DFT results

r2SCAN+SOC gives Mo substituting for V in A15 V3Pd (Pm-3n) (1 in 24) a density of states within about 0.4 eV of the Fermi level of 1.259 states/eV per atom.

As measured, undoped SZn (β, F-43m) has a band gap of 3.6 eV (0 K). rev-vdW-DF2 predicts that arsenic at the sulfur position (site 1 of 5) in 15R-SZn (1 in 15) has a calculated widest gap near the Fermi level of 1.568 eV and a calculated gap between filled and empty levels of 0.000 eV.

HSE gives CdMgO10Zn8 (Cmmm) an energy of mixing from MgZn4O5 and CdZn4O5 in the I4/mmm structure of 10.70 meV/atom.

HSE predicts that the (1 0 1) surface of FeRhTi4 (P4/mmm) (11.4 Å film) (remark: doubtful: it includes the strain energy of another functional's geometry) has a surface energy of 2.65 J/m2.

r2SCAN+D3(BJ)-ATM gives zinc at the silver position in AgLa4Pt3 (Pmm2) (1 in 4) a density of states within about 0.4 eV of the Fermi level of 0.773 states/eV per atom.

HSE predicts that the (0 0 1) surface of Bi2CaO4 (C2/m) (12.2 Å film) has a mean distance to the nearest neighbour of 2.156 Å, a distance between the film's outermost nuclei of 10.09 Å and a shortest distance between two atoms of 2.087 Å.

rev-vdW-DF2 gives nickel at the platinum position in BLa2PdPt6 (R-3m) (1 in 24) a density of states within about 0.4 eV of the Fermi level of 0.519 states/eV per atom.

mBEEF gives the (0 1 0) surface of Pd4Te (Fdd2) (9.9 Å film) a density of states within about 0.2 eV of the Fermi level of 0.797 states/eV per atom.

HSE gives a (110) film of HfTiNbSn (about 12 Å thick) a density of states within about 0.2 eV of the Fermi level of 0.657 states/eV per atom.

DD-PBE0 predicts that arsenic at the sulfur position (next to 6 Mg) in CdMg6S8Zn (P4/mmm) (1 in 16) has a calculated gap between filled and empty levels of 0.000 eV.

GGA-PBEsol predicts that Pd substituting for Rh in Sr2Rh2Ga3 (C2/m) (1 in 8) (remark: doubtful: the cells may differ in a second way, such as a distortion that only some of them made, so their differences needn't come from the stated change) has a substitution energy of -0.21 eV.

HSE predicts that a (11-20)-oriented slab of As2BeK2Rb2 (about 8 Å thick (on the ordered crystal's own axes), with Zn for the outermost Be) has an electron affinity of 2.30 eV.